DFT results

compound, symmetry, functional, result
LiLa2RuO6, P21/c, r2SCAN, linear pressure coefficient of E_g -14.7 meV/GPa; theoretical volumetric deformation potential of the energy gap 1.49 eV; theoretical rate of change of the minimum vertical gap with the natural logarithm of volume 1.49 eV; logarithmic volume derivative of the magnetic moment 0.15; K 101 GPa
C5H8CuO5, P21/c, r²SCAN+rVV10, linear pressure coefficient of E_g -4.1 meV/GPa; theoretical volumetric deformation potential of the energy gap 0.09 eV; theoretical rate of change of the minimum vertical gap with the natural logarithm of volume 0.06 eV; logarithmic volume derivative of the magnetic moment -0.01; K 22.0 GPa
triclinic PdTeSe₃, P1̄, r²SCAN+rVV10, linear pressure coefficient of E_g 69.3 meV/GPa; theoretical volumetric deformation potential of the energy gap -1.51 eV; theoretical rate of change of the minimum vertical gap with the natural logarithm of volume -1.78 eV; K 21.7 GPa
rhombohedral RhTe₆Cl₃, R3̄c, r²SCAN+rVV10, linear pressure coefficient of E_g -85.4 meV/GPa; theoretical volumetric deformation potential of the energy gap 2.09 eV; theoretical rate of change of the minimum vertical gap with the natural logarithm of volume 1.94 eV; K 24.4 GPa
tetragonal Cu₂AuPS₄, I4̄2m, r2SCAN, linear pressure coefficient of E_g 47.8 meV/GPa; theoretical volumetric deformation potential of the energy gap -4.06 eV; theoretical rate of change of the minimum vertical gap with the natural logarithm of volume -3.81 eV; K 84.8 GPa
CsFeO2, Fd-3m, r²SCAN+U, linear pressure coefficient of E_g 17.0 meV/GPa; theoretical volumetric deformation potential of the energy gap -1.40 eV; theoretical rate of change of the minimum vertical gap with the natural logarithm of volume -1.41 eV; logarithmic volume derivative of the magnetic moment 0.18; K 82.2 GPa
monoclinic Cs₃BiCl₆, C2/c, r²SCAN+rVV10, linear pressure coefficient of E_g -115 meV/GPa; theoretical volumetric deformation potential of the energy gap 1.89 eV; theoretical rate of change of the minimum vertical gap with the natural logarithm of volume 1.90 eV; K 16.5 GPa
rhombohedral NiS₂O₆, R3, r²SCAN+U+rVV10, linear pressure coefficient of E_g -4.4 meV/GPa; theoretical volumetric deformation potential of the energy gap 0.11 eV; theoretical rate of change of the minimum vertical gap with the natural logarithm of volume -0.14 eV; logarithmic volume derivative of the magnetic moment -0.02; K 24.9 GPa